- YSnGe in Cmcm, element: Sn: PBEsol, harmonic root-mean-square displacement of Sn along one axis at 298 K by PBEsol 0.091 Å
- Hf-Co-Cu-Sn compound Hf2CoCuSn2 in I-42d, tetragonal, element: Sn: PBEsol, harmonic root-mean-square displacement of Sn along one axis at 298 K by PBEsol 0.065 Å